First-principles data

| Crystal | Case | Theory | Remark | Zn 1s binding energy shift in the initial-state approximation, relative to the Zn mean in the pristine film [eV] | Initial-state Zn 1s core-level binding energy shift relative to the same atom in the defect-free structure [eV] |
|---|---|---|---|---|---|
| amorphous form of InGaZnO4 | Zn atom (bonded to 4 O; 3.58 Å from the defect) at an O vacancy holding one H (charge +1; as H on metal; the missing O was bonded to 1 Ga and 2 Zn; nearest metals Ga at 1.7 Å, Zn at 2.2 Å, Zn at 2.3 Å, Ga at 3.2 Å and Ga at 3.4 Å) | DFT (r2SCAN) | not checked against measurements; a learned potential made the glass; without the cell's charged background, about 0.2 eV higher per unit of positive charge; with the core hole its sign may differ | -0.07 | -0.02 |